| Formula | Symmetry | Method | E$_{f}$ [eV atom⁻¹] | experiment |
|---|---|---|---|---|
| silicon(IV) oxide (SiO$_{2}$) | #217 | r²SCAN0 | -3.09 | SiO2 (phase not stated): formation enthalpy -911 kJ/mol |
| ErEuCe$_{3}$N$_{5}$ | #12 | r2SCAN | -1.68 | - |
| SnSrP$_{2}$ | #19 | r²SCAN+rVV10 | -0.70 | - |
| ZrSeF2 | P-1 | r²SCAN+rVV10 | -3.10 | - |
| BiTi2O6 | P-1 | r²SCAN+rVV10 | -2.64 | - |
| sudovikovite (platinum(IV) selenide) | - | r²SCAN+rVV10 | -0.44 | - |
| NbOF | #2 | r2SCAN | -2.71 | - |
| VCaO$_{2}$ | #166 | r2SCAN | -2.72 | - |